Simulation summary

r2SCAN+SOC predicts that a neutral B interstitial (B_{i}) in Ga3Pd4Ge (#146) (32-atom simulation cell, with respect to the elemental phases) (remark: doubtful: it includes the strain energy of another functional's geometry) has a formation energy of 2.90 eV.
PET-OMAD-S (machine-learned potential) predicts that a neutral Y-on-In antisite in Y6RhIn2 (P-62m) (27-atom cell, from the pure elements) has a formation energy of 1.42 eV.
DFT-PBEsol gives neutral vanadium on the Ir site in IrV7 (#139) (32-atom supercell, V-rich conditions) a formation energy of -0.06 eV.
DFT-PBEsol predicts that a neutral Sn vacancy (V_{Sn}) in SnPdRhHf (#216) (32-atom simulation cell, with respect to the elemental phases) has a formation energy of 2.29 eV.